DFT results

freestanding HfO₂ membrane with (112) faces and 7 cation layers, derived from the tetragonal P42/nmc polymorph, Miller indices referred to a 3.6 × 3.6 × 5.2 Å cell, clean surface by r2SCAN+rVV10 (remark: not checked against measurements; the film left that phase as it relaxed, and what it became depends on the search) → cation interlayer distance d_1,2, counted from the higher-vacuum-level face 1.472 Å, cation interlayer distance d_2,3, counted from the higher-vacuum-level face 2.071 Å, cation interlayer distance d_3,4, counted from the higher-vacuum-level face 1.809 Å, cation interlayer distance d_4,5, counted from the higher-vacuum-level face 1.707 Å, cation interlayer distance d_5,6, counted from the higher-vacuum-level face 2.101 Å, cation interlayer distance d_6,7, counted from the higher-vacuum-level face 1.451 Å
a free-standing (011) film of 3 cation layers cut from non-polar orthorhombic (Pbcn) Hf0.5Zr0.5O2, indexed on a 4.9 × 5.7 × 5.2 Å cell, Hf and Zr in alternate planes, bare by r2SCAN+rVV10 (remark: not checked against measurements; it may have no barrier to the lower form; only metastable) → cation interlayer distance d_1,2, counted from the higher-vacuum-level face 1.762 Å, cation interlayer distance d_2,3, counted from the higher-vacuum-level face 1.763 Å
a free-standing (111) film of 2 cation layers cut from polar orthorhombic (Pca21) ZrO2, polar axis c, bare by r2SCAN+rVV10 (remark: not checked against measurements) → vertical distance from cation layer 1 to cation layer 2, counted from the surface with positive bound charge 2.936 Å
unsupported 4-cation-layer slab model of the rutile (P42/mnm) TiO₂ (110) surface, cell: 2×1, cell area: 38 Å², HF uptake: 2 per face per cell by r2SCAN+rVV10 (remark: not checked against measurements) → separation of cation layers 1 and 2 (layer 1 outermost, mean of the two faces) 3.258 Å, separation of cation layers 2 and 3 (layer 1 outermost, mean of the two faces) 3.268 Å